Calculations on Zn₄O₃Se (I-42m) with DFT-PBEsol yield an elastic constant C33 of 127.7 GPa, an elastic constant C44 of 51.75 GPa, a Poisson's ratio (Hill average) of 0.365, a longitudinal speed of sound in a polycrystal of 5.295 km/s, a transverse speed of sound in a polycrystal of 2.439 km/s and an elastic Debye temperature of 340.1 K.
With hybrid DFT (HSE06), we obtain for LaCsSe2 (R-3m) a theoretical smallest direct gap of 3.278 eV and a hole mass (harmonic mean over directions) of 0.611 m_e.
With DFT-PBEsol, we obtain for BaCuPS₄ (I-4) (biaxial ε∥ = +1.5%, (001) plane) an energy relative to the unstrained cell of 1.351 meV/atom and a mean in-plane stress, positive in tension of 0.619 GPa.
Calculations on SnCd2S2Se (I4mm) with DFT-PBEsol yield a formation energy of -0.48 eV/atom.
Calculations on intermetallic Zn₅MnPt₆ (Immm) with HSE12 (remark: not the ground state) yield a theoretical band gap of 0.00 eV.
With PET-OMat-S+D3(BJ) (machine-learned potential), we obtain for Cu2HgSnSSe3 (Cm) a shear modulus (Hill average) of 18.70 GPa, a Young's modulus (Hill average) of 50.96 GPa, a Poisson's ratio (Hill average) of 0.363, a longitudinal speed of sound in a polycrystal of 3.709 km/s, a transverse speed of sound in a polycrystal of 1.720 km/s and an elastic Debye temperature of 201.4 K.
With WC, we obtain for intermetallic WCo (Pm-3m) (remark: not the ground state) a density of states within about 0.2 eV of the Fermi level of 1.807 states/eV per atom, a mean Fermi velocity of 2.790 10⁵ m/s, a spin polarisation near the Fermi level of -37.27 % and a largest spin moment on one atom of 1.370 μB.
Calculations on intermetallic RhSn₂ (Cmce) (+2% strain along [100], no Poisson relaxation) with PBEsol+DMFT yield a largest lasting moment of a d shell in the paramagnet of 0.012 μB, a largest instantaneous moment of a d shell of 1.132 μB and a mass enhancement of the quasiparticles of 1.040.